formula & space group & functional & result \\
\hline
Cu$_{2}$HgHfTe$_{4}$ & Pma2 & HSEsol & theoretical least direct gap 1.86 eV; theoretical band gap with spin-orbit coupling 1.79 eV; density 7.31 g/cm³; energy above competing phases 38 meV/atom \\
CsPTeO$_{6}$ & P312 & DFT-HSE06 & theoretical band gap 5.08 eV \\
sodium lutetium tetrafluoride (NaLuF$_{4}$) & I4$_{1}$/amd & DFT-r2SCAN & volume 12.6 Å³ per atom \\
Lu$_{3}$Ni$_{3}$Ga$_{8}$ & Immm & DFT-r2SCAN & formation energy -0.59 eV per atom \\
K$_{2}$HfI$_{6}$ & P-3m1 & DFT-HSE06 & theoretical least direct gap 3.03 eV \\
RbYZnO$_{3}$ & R3m & DFT-HSE06 & formation energy -2.32 eV per atom \\
FeNi2Pt & I-4m2 & r2SCAN with spin-orbit coupling in second variation & anisotropy constant K in r2SCAN 2.43 MJ/m³; anisotropy energy per magnetic atom in r2SCAN 0.252 meV; orbital moment of the most magnetic atom in r2SCAN 0.062 μB \\
lead hexafluorozirconate (PbZrF$_{6}$) & Pmma & DFT-HSE06 & theoretical least direct gap 5.84 eV \\